Simulation summary

formula & symmetry & system & method & remark & result \\
\hline
Al₂InN₄Sc & P-4m2, tetragonal & external pressure of 7.5 GPa & r2SCAN & without LO-TO splitting & top optical phonon 790 cm-1 \\
Hf2V3Mn & R-3m & - & MACE-MPA-0 (machine-learned potential) & without LO-TO splitting & top optical phonon 226 cm-1 \\
Sc2H2ClBr3 & P3m1 & - & rVV10 & - & elastic constant C13 9.52 GPa; elastic constant C33 39.40 GPa; elastic constant C44 6.93 GPa; Poisson's ratio (Hill average) 0.274 \\
AuCrTe₄ & P2/m, monoclinic & - & PET-OMat-S (machine-learned potential) & not the ground state & volume 28.4 Å³/atom \\
FeCuC5N6O & I4mm & - & PBEsol & - & volume 19.2 Å³/atom \\
As₄Mo₂TaW & Amm2, orthorhombic & - & PET-OMat-S (machine-learned potential) & without LO-TO splitting & top optical phonon 271 cm-1 \\
AlV₃ & P4/mmm, tetragonal & -2.4% (100) biaxial strain, out-of-plane dimension fixed & r2SCAN & - & density of states within about 0.2 eV of the Fermi level 0.701 states/eV per atom; mean Fermi velocity 2.937 10⁵ m/s; energy relative to the unstrained cell 19.94 meV/atom; mean in-plane stress, positive in tension -10.15 GPa \\
Au₃LiLu₄ & P4/mmm, tetragonal & - & LDA+SOC & doubtful: it includes the strain energy of another functional's geometry & energy of formation -0.63 eV/atom \\